Computed values

At the ωB97M-V//ωB97X-D3(BJ) level, the gas-phase ligand exchange Ru(Me-amd)2(CO)2 + AlCl3 → Ru(Me-amd)Cl(CO)2 + Al(Me-amd)Cl2 (Me-amd: N,N'-dimethylacetamidinate) (remark: not checked against measurements) shows an enthalpy of the singlet transition state for step 1 of 2 relative to the separated reactants at 298 K of -149.0 kJ/mol. At the r2SCAN+rVV10 level, the ligand transfer F* + SiCl3(CH3) → Cl* + SiFCl2(CH3), which hands Cl to a top Zr atom (originally bonded to 6 F) on β-ZrF$_{4}$ (100) facet (surface unit cell of 1.54 nm²) shows a Cl-Zr separation at the saddle point (bond formed in the reaction) of 2.55 Å, a Si-F separation at the saddle point (bond formed in the reaction) of 1.96 Å, a Si-Cl separation at the saddle point (bond broken in the reaction) of 2.37 Å, a F-Zr separation at the saddle point (bond broken in the reaction) of 2.09 Å and a lower bound on ν‡, the imaginary frequency at the saddle point of 96 cm^-1. According to rev-vdW-DF2, the elementary step acac* + NH$_{3}$* -> Hacac* + NH$_{2}$* on the Ir(100) surface (Hacac: acetylacetone (enol), acac: acetylacetonate) has a N–H distance in the transition state, breaking bond of 2.36 Å, an O-H bond length in the transition state (forming bond) of 0.99 Å, a ν‡ (magnitude of the imaginary frequency, fixed slab) of 239 cm^-1, a q$_{ads}$(TS), net Bader charge of -0.66 e and a zero-point energy correction to the forward activation energy of -0.05 eV. According to r2SCAN + Kubo-Greenwood on PBEsol geometries, Ta randomly substituted for Al in AlNi in Pm$\bar{3}$m (defects on 2.8 out of 100 sites in the crystal or 6% of aluminum positions, ferromagnetic start, no atomic motion, orientational average, majority and minority spins conducting in parallel) (remark: this functional tends to overestimate metals' moments) has a residual resistivity ρ$_{0}$ of 29.6 μΩ-cm and a residual resistivity per unit defect concentration of 10 μΩ cm per % of sites. At the RPBE on r2SCAN+rVV10 geometries level, Co single atom on pristine 1T-phase ZrS$_{2}$ monolayer, free-standing (remark: not checked against measurements; assumes that the spin changes freely) shows a through-sheet diffusion barrier from the deepest site of 2.08 eV. According to DFT-r2SCAN, an O atom (bonded to 1 In and 2 Ga; 2.77 Å from the defect) at an O vacancy (charge +2; the missing O was bonded to 1 In and 2 Ga; nearest metals Ga at 2.5 Å, In at 2.7 Å, In at 3.4 Å, Ga at 3.6 Å and Ga at 3.7 Å) in amorphous In-Ga mixed oxide with a molar In-to-Ga ratio of 1:5 (remark: not checked against measurements; a learned potential made the glass; includes a lasting rearrangement of the glass; without the cell's charged background, about 0.2 eV higher per unit of positive charge; with the core hole its sign may differ) has an O 1s binding energy shift in the initial-state approximation, relative to the O mean in the pristine film of -0.46 eV and a ΔE$_{B}$(O 1s, initial state) with respect to the same site in the defect-free cell of -0.27 eV. At the r2SCAN+rVV10 level, a Ge dangling bond backed by two Ge atoms and one Si atom near the interface of SiO$_{2}$ on Si$_{0.25}$Ge$_{0.75}$(001) at its own lattice constant (0.5 Å into the Si0.25Ge0.75 from interface 2, total charge 0, reaction: Ge• + H2O → Ge-OH + H) (remark: one path at one site in one model; the released atom ends up bonded, not free; an end point may not be fully relaxed; more than one step, with one saddle converged; not checked against measurements) shows a relative energy of the transition state (zero: separated neutral dangling bond and H$_{2}$O gas molecule) of 1.36 eV. According to HSE06 (partly with r2SCAN force constants) + T-matrix and Boltzmann transport, an Y substitutional on Si in 4H-SiC (4H structure, k site of the Si sublattice, charge-neutral, 1 unpaired spin, 1E20 defects/cm3) (remark: the same calculation in r2SCAN missed its lab check; leaves out scattering by the defect's spin or reorientation; rough, as its electronic state depends on the k-points) has a mode-averaged phonon-defect scattering rate at 2 THz with only the interatomic force constants (IFCs) perturbed of 1.1 ns⁻¹, a mode-averaged phonon-defect scattering rate at 3 THz with only the interatomic force constants (IFCs) perturbed of 8.3 ns⁻¹, a mode-averaged phonon-defect scattering rate at 4 THz with only the interatomic force constants (IFCs) perturbed of 100 ns⁻¹, a mode-averaged phonon-defect scattering rate at 6 THz with only the interatomic force constants (IFCs) perturbed of 190 ns⁻¹, a mode-averaged phonon-defect scattering rate at 8 THz with only the interatomic force constants (IFCs) perturbed of 120 ns⁻¹ and a mode-averaged phonon-defect scattering rate at 12 THz with only the interatomic force constants (IFCs) perturbed of 78 ns⁻¹. According to ωB97X-D3(BJ), the gas-phase ligand-exchange reaction Ti(CH$_{3}$)Cl$_{3}$ + SiCl$_{4}$ → TiCl$_{4}$ + SiCl$_{3}$CH$_{3}$ has a length of the new titanium–chlorine bond in the first reaction product of 2.16 Å, a Mayer's bond order for the new titanium-chlorine bond in the first-listed product of 1.20, a partial atomic charge (Hirshfeld) on Ti in product 1 of 0.42 e, a d(Si–C) of the new bond in the second product of 1.84 Å, a Mayer bond order (MBO) of the newly formed Si–C bond in the second product of 1.18 and a partial atomic charge of silicon in the second product (Hirshfeld method) of 0.36 e. At the DFT-HSE06 level, a defect pair of a Zr substitutional on La and the H interstitial in A-La$_{2}$O$_{3}$ (charge +1, spin 1/2, about C1 symmetry, nucleus: La with 7 O at 2.33 to 2.94 Å and 1 H at 2.71 Å, 2.71 Å from the atom with the most spin) (remark: hardly checked against measurements for such a metal; this charge is never the stable one; the isotropic part lacks core polarization) shows an eigenvalue of the ¹³⁹La hyperfine interaction tensor with the smallest absolute value of 36.4 MHz, a middle eigenvalue of the ¹³⁹La hyperfine interaction tensor (ordered by absolute value) of 36.9 MHz and a principal ¹³⁹La hyperfine coupling of largest magnitude of 57.5 MHz. At the DFT-PBEsol level, the band of the Hf-O stretch of OH bonded to two Hf (the lower in wavenumber of 2 such; one mode per cell) at the reacting site after the step O-HfCl3* + H2O → O-HfCl2(OH)* + HCl (earlier: HfCl4 binds at O-H and loses Cl as HCl) on hydroxylated ($\bar{1}$11) face of monoclinic-phase HfO$_{2}$ with singly coordinated OH at 2.3 nm⁻² and bridging OH at 2.3 nm⁻² (1.3 nm² supercell) (remark: not checked against measurements; the product may have lower forms; less sure, as it couples to atoms that were held; rough, from few k-points) shows an absolute IR intensity A per cell (E ∥ surface, both directions summed) of 120 km/mol. At the ωB97M-V/SMD//B3LYP-D4 with 12 explicit outer waters level, [Pb(C$_{6}$H$_{4}$O$_{7}$)(H$_{2}$O)]2− in water (seesaw, singlet, ligand bound by 1 alcohol O and 2 carboxyl O; ligand, in any protonation state: citrate) shows a net intrinsic atomic orbital charge of the outer-sphere water molecules of -0.72 e. According to r2SCAN+rVV10, a free-standing ZrO$_{2}$ slab (parent phase: polar orthorhombic Pca21, orientation: (001), cation layers: 6) (Ce-doped in the outermost cation plane of the positive polar face, 1 Zr replaced per 1×2 cell of 53 Å², 2 OH⁻ per cell added to that face and 2 H⁺ to the negative face, polar axis c) (remark: not checked against measurements) has a mean Δ bond vector, doped vs undoped, cation layer 1 from the positive end of the polarization of 0.14 Å, a mean Δ bond vector, doped vs undoped, cation layer 2 from the positive end of the polarization of 0.07 Å, a mean Δ bond vector, doped vs undoped, cation layer 3 from the positive end of the polarization of 0.03 Å, a mean Δ bond vector, doped vs undoped, cation layer 4 from the positive end of the polarization of 0.01 Å, a mean Δ bond vector, doped vs undoped, cation layer 5 from the positive end of the polarization of 0.01 Å and a mean Δ bond vector, doped vs undoped, cation layer 6 from the positive end of the polarization of 0.00 Å. At the ωB97M-V//ωB97X-D3(BJ) level, gaseous PdCp2⁻ (rearranged, anion of: bis(cyclopentadienyl)palladium) shows a spin multiplicity of the ground state of 2. At the rev-vdW-DF2 on r2SCAN+rVV10 geometries level, one N2 molecule in amorphous Ga2O3 (at one cell's bottleneck, in a ring of 6 Ga and 6 O atoms, centred 1.16 Å from the nearest atom of the undisturbed glass, closest contact N to O 2.31 Å) (remark: not checked against measurements; a learned potential made the glass; bonds of the glass change; for the intact gas, which may also react with the glass; a lower path may be missing) shows a permeation barrier (highest point on the lowest-barrier path through the glass, relative to the free gas) of 5.07 eV and an E$_{a}$ for diffusion (highest transition state on the easiest route through the glass vs. the most stable site) of 3.95 eV. According to DFT-HSE06, Mg on Ga's site next to Mg on Ga's site in zinc-blende GaP in F-43m (charge -1, spin 1/2, about C2v symmetry) (remark: probably depends on the cell's size) has a total spin population on the Ga atoms of 0.03 electrons, a total spin population on the Mg atoms of 0.06 electrons and a total spin population on the P atoms of 0.91 electrons. According to DFT-r2SCAN, a Ga atom (neighbours O at 1.81, 1.83 and 1.91 Å; H at 1.58 Å; nearest metal Ga at 3.02 Å; 1.58 Å from the defect) at an O vacancy holding one H (charge -1; as H on metal; the missing O was bonded to 1 In, 2 Ga and 1 Zn; nearest metals Ga at 1.7 Å, Zn at 2.1 Å, In at 2.3 Å, Ga at 2.6 Å and Ga at 3.4 Å) in amorphous indium gallium zinc oxide with an atomic ratio of In:Ga:Zn = 1:4:1 (remark: such values missed their lab check; a learned potential made the glass; metals trap two of the electrons, and in HSE06 such forms are almost never as stable as charge +1; includes a lasting rearrangement of the glass) has a nuclear quadrupole coupling constant C_Q of ⁷¹Ga of 13.7 MHz and an electric-field-gradient (EFG) asymmetry η of 0.76. According to RPBE//r2SCAN+rVV10, the reaction OH* + tBuOH → OtBu* + H2O (surface group's replacement) on hydroxylated rutile SnO$_{2}$(110) with 4.7 terminal OH and 4.7 bridging OH per nm² (surface cell area 1.29 nm²) (remark: not checked against measurements; sensitive to the slab's thickness) has an energy of the separated products relative to the separated reactants of 0.79 eV. At the DFT-HSE06 level, a Co substitutional on Ti in anatase TiO$_{2}$ (charge +2, spin 3/2, about C1 symmetry, nucleus: Co with 6 O at 1.76 to 1.93 Å, part of the defect and with the most spin) (remark: a lower, rearranged state exists) shows an integrated spin magnetization in the atom's Voronoi volume of 0.961 electrons, an atomic s spin population ρ$_{s}$ (PAW sphere) of -0.004 electrons, an integrated p spin density inside the atomic PAW sphere of -0.004 electrons and a d-orbital spin population in the atom's PAW sphere of 0.936 electrons. According to DFT-PBEsol, Ti/Nb(110), single adatom at a close-packed step (remark: the same calculation in r2SCAN+rVV10 missed its lab check on metal adatoms; functionals disagree on its spin) has a step-foot adsorption energy, E$_{ads}$ = E(slab+atom) − E(slab) − E(atom) of -5.916 eV. At the DFT-r2SCAN level, substitutional Mn on the Ni site at the NiAl(110)/Ru(0001) coincidence interface (interfacial solute density of one atom per 0.93 nm², 8:15 surface cells in coincidence at 30°, ruthenium layer strained by -0.2% and -2.2%) (remark: not checked against measurements; an idealized interface, with no sites tried inside the Ru; the conductor would break within itself first) shows a FS segregation energy from bulk NiAl substitution to the Ru fracture surface (negative = bound) of -0.17 eV. According to DFT-PBEsol, a random distribution of interstitial nitrogen in AlIr in Pm$\bar{3}$m (11.8 per 100 host sites, initial site from a DFT search) (remark: the interstitials may not be on their most stable site; many interstitials left their starting site; not fully relaxed) has an RMS atomic displacement from lattice sites of 0.28 Å, a largest eigenvalue of the strain tensor relative to the volume-matched perfect crystal, in any cell, accurate to within 2 points of 1.9 %, a mean coordination number (CN) of an interstitial with Al atoms of 2.6 and a mean coordination number (CN) of an interstitial with Ir atoms of 2.2. According to ωB97X-D3(BJ), the transition state of the gas-phase protolysis MoOCl4 + PH3 → MoO(PH2)Cl3 + HCl (singlet path) has an absolute frequency of the imaginary mode of 992 cm^-1 and a net Hirshfeld charge on the first reactant moiety of -0.15 e. At the PBEsol on rescaled r2SCAN geometries level, a free-standing (0001) slab, 0.49 nm thick, of Ta$_{2}$N in P$\bar{3}$m1 (3-atomic-layer slab, both surfaces Ta-terminated, unrelaxed spacing of 1.26 Å to the subsurface N layer, T = 300 K, transport along [11$\bar{2}$0]) (remark: not checked against measurements) shows a ballistic conductance divided by width (G$_{b}$/W) of 5.54 G₀/nm, a Sharvin conductance per unit cross section G$_{Sh}$/A of 0.881 ×10¹⁵ S/m², an area-normalized ballistic conductance relative to bulk of 1.27 and a CRTA conductivity divided by the bulk value at identical τ of 1.22. According to rev-vdW-DF2, adsorbed CH$_{3}$ on the Al/Cu-terminated (001) facet of the η2 phase of CuAl (lattice parameters a > c > b) has a smallest bond length between C of the adsorbate and Al of the surface of 1.99 Å and a r(C–H) within the adsorbate of 1.10 Å. According to HSE06+D3(BJ)//r2SCAN+rVV10, a single Pt adatom on monolayer 1T-ZrS2 (remark: the same calculation in r2SCAN+rVV10 missed its lab check on metal adatoms) has an adatom adsorption energy, E$_{ads}$ = E(slab+atom) − E(slab) − E(atom) of -4.815 eV. At the DD-r2SCAN level, a Ni substitutional on Al in rhombohedral perovskite AlLaO$_{3}$ (minimum-energy configuration at every charge state) (remark: rough, as the host's stress is far from linear; the supercell may bias an open shell's anisotropy; not checked against measurements) shows a biaxial strain coefficient of the formation energy ((001) plane, tensile strain positive) in charge state -1, Fermi energy at the valence-band maximum of -166 meV/% and a formation energy change per unit tensile strain under [100] uniaxial stress, q = -1, E$_{F}$ at the valence band maximum of -39 meV/%. At the binary-encounter-Bethe (BEB) theory on G0W0 levels//ωB97X-D3(BJ) level, gaseous SF5Br (name: bromopentafluorosulfur) (remark: not checked against measurements) shows a peak position of the electron-impact ionization cross section of 101 eV. At the PBEsol on r2SCAN geometries level, vacancy-mediated Ni diffusion in Ti in P6$_{3}$/mmc (Ti-site substitutional–vacancy pair, vacancy also on the Ti site) (remark: the same calculation in r2SCAN missed its lab check on differences between solutes; a lower path may be missing) shows an activation energy of diffusion with equilibrium vacancies of 2.95 eV and an E$_{a}$ for diffusion at constant c$_{v}$ of 0.73 eV. At the transition-state theory on r2SCAN+rVV10 level, a single Nb adatom on clean GaN(10$\bar{1}$0) (remark: this method missed its lab check on barriers; the adatom is metastable, as it's lower once it enters or rearranges the surface; assumes that the spin changes freely along the path) shows a single-path hopping rate in the most favourable direction at 25 °C of 5e-09 s⁻¹, a single-path hopping rate in the most favourable direction at 100 °C of 9.6e-05 s⁻¹, a single-path hopping rate in the most favourable direction at 250 °C of 7.4 s⁻¹ and a single-path hopping rate in the most favourable direction at 400 °C of 3800 s⁻¹. At the optB88-vdW//rev-vdW-DF2 level, the reaction Al(CH3)3* → Al(CH3)2* + CH3* on Al/Sc-terminated Al3Sc(111) precovered with 3.0 (Cp) per nm² (2.03 nm² cell) (remark: the same calculation in rev-vdW-DF2 missed its lab check on clean surfaces' barriers; the surface itself rearranges; may include a further rebuilding of the surface) shows an activation energy from the adsorbed reactant of 0.76 eV, a reverse reaction barrier with respect to separately adsorbed products of 1.12 eV and an apparent activation energy relative to the gas-phase reactant of 0.06 eV. At the ωB97M-V/SMD//B3LYP-D4 level, the reaction Si(OH)$_{3}$-H + HF$_{2}$⁻ in water with NH$_{4}$⁺, breaking the Si-H bond (3 extra explicit H2O, [preassociated etchant] = 1 M, associative mechanism) (remark: this method missed its lab check; the change with temperature is unreliable) shows an activation free energy at 80 °C (largest rise from the reactants or any earlier minimum) of 71.5 kJ/mol and a per-bond log10 TST rate (rate in s⁻¹) for 1 M preassociated etchant at T = 80 °C of 2.3.